SrPdIn(001) surface (space group Pnma, #62), 8.5 Å slab / GGA-PBEsol / density of states within about 0.2 eV of the Fermi energy: 0.634 states/eV per atom
Mg$_{2}$GaGe (space group P2$_{1}$/m, #11), neutral vacant germanium site, 32 atoms/cell / r²SCAN / density of states within about 0.4 eV of the Fermi energy: 0.240 states/eV per atom